Computed values

Q: What does DFT (PBEsol) give for GaInMg5Ca in C2/c, No. 15 (remark: doubtful: the k-mesh, or the interpolation on it, may be too coarse)?
A: The unit-cell parameter a is 9.629 Å, the unit-cell edge length b is 11.31 Å, the cell length c is 7.421 Å and the lattice parameter β (conventional cell) is 112.9 degrees.

Task: estimate the r2SCAN meta-GGA result for molybdenum substituting for germanium (Mo(Ge)) in L12 Ni3Ge in Pm-3m, No. 221 (dopant: Mo, 11.1%).
Answer: unit-cell parameter a 3.540 Å, ⟨d_NN⟩ (dopant site, 12-fold coordination) 2.498 Å and change in cell volume per atom 0.614 %

Q: What does r2SCAN meta-GGA give for SrMgAl4 in P-3m1?
A: The unit-cell parameter a is 4.630 Å and the cell length c is 7.262 Å.

Q: What does r²SCAN+D3(BJ) give for Mo substituting for W (site 1 of 3) in TaW3Se7Te in P3m1 (8.33% Mo)?
A: The unit-cell parameter a is 3.355 Å, the cell length c is 26.39 Å, the ⟨d_NN⟩ (dopant site, 6-fold coordination) is 2.541 Å and the change in cell volume per atom is -0.035 %.

Task: estimate the DFT (PBEsol) result for germanium substituting for bismuth (Ge(Bi)) in a sheet of BiSb3S3Te3 (substitution level 1/4).
Answer: unit-cell parameter a 4.049 Å, unit-cell edge length b 7.039 Å, thickness between the outermost atoms 7.490 Å, ⟨d_NN⟩ (dopant site, 6-fold coordination) 2.810 Å and areal strain based on area per atom -1.424 %

Q: What does DFT (PBEsol) give for silicon substituting for germanium (Si(Ge)) in Ba4GeP in Fddd, No. 70 (substitution level 1/4)?
A: The unit-cell parameter a is 10.89 Å, the unit-cell edge length b is 10.91 Å, the cell length c is 15.42 Å, the ⟨d_NN⟩ (dopant site, 8-fold coordination) is 3.354 Å and the change in cell volume per atom is -0.192 %.

Q: What does DFT (PBEsol) give for a (11-20)-oriented film of YLaO2 (approximately 13 Å thick, indexed in the unit cell of the ordered structure)?
A: The unit-cell parameter a is 6.612 Å, the unit-cell edge length b is 6.810 Å, the average nearest-neighbor distance is 2.205 Å and the thickness between the outermost atoms is 11.24 Å.

Task: estimate the r2SCAN meta-GGA result for Mg substituting for W in scheelite-type BaWO4 in I41/a (12.5% Mg).
Answer: unit-cell parameter a 5.668 Å, cell length c 12.73 Å, ⟨d_NN⟩ (dopant site, 4-fold coordination) 1.967 Å and change in cell volume per atom 1.254 %